## CuTaMoO6 in P21
hybrid DFT (HSE06) results
calculated least direct gap: 1.47 eV

## CaV2O4 in P21
r2SCAN+U results
calculated least direct gap: 1.46 eV
experiment: CaV2O4 (calcium ferrite type, Pnma): optical gap = 0.07 eV (polycrystal, onset of interband conductivity, optical conductivity)

## ordered CuGa0.5Al0.5Se2 in I-4
hybrid DFT (HSE06) results
calculated least direct gap: 1.78 eV
calculated band gap with spin-orbit coupling: 1.73 eV
experiment: CuGa0.5Al0.5Se2 (alloy): band gap = 2.21 eV (single crystal, 10 K, from A exciton series, wavelength-modulated reflectivity)

## SiB4O8 in Pba2
DFT (r2SCAN) results
calculated least direct gap: 8.09 eV

## LiGeN in R3m
HSE06+D3 results
calculated least direct gap: 3.23 eV
density: 4.49 g/cm³
energy above competing phases: 143 meV/atom

## Nb2I5Br in Pmmn
hybrid DFT (HSE06) results
calculated least direct gap: 1.35 eV
calculated band gap with spin-orbit coupling: 1.19 eV

## Cu2SiTe3 in Cc
hybrid DFT (HSE06) results
calculated least direct gap: 0.95 eV

## KYTe4 in P4/nbm
hybrid DFT (HSE06) results
calculated least direct gap: 1.61 eV

## Y3ONS2 in C2/m
hybrid DFT (HSE06) results
calculated least direct gap: 3.38 eV
density: 4.44 g/cm³
energy above competing phases: 8 meV/atom

## Dy6ReO12 in P21/c
hybrid DFT (HSE06) results
remark: 4f levels left out
calculated least direct gap: 2.19 eV

## BiGeSe3 in R-3
HSE06+D3 results
calculated least direct gap: 0.71 eV
density: 6.56 g/cm³
energy above competing phases: -11 meV/atom

## K2HgZn2SiTe6 in C2/c
hybrid DFT (HSE06) results
calculated least direct gap: 1.79 eV

## AgAu3O6 in P1
hybrid DFT (HSE06) results
calculated least direct gap: 2.15 eV

## LiBaAlTe3 in Cmcm
DFT (r2SCAN) results
calculated least direct gap: 1.38 eV

## Cs2CrTe2 in Ibam
hybrid DFT (HSE06) results
calculated least direct gap: 0.66 eV

## AgGa2Si2AsP4 in C2
hybrid DFT (HSE06) results
calculated least direct gap: 1.34 eV
calculated band gap with spin-orbit coupling: 1.25 eV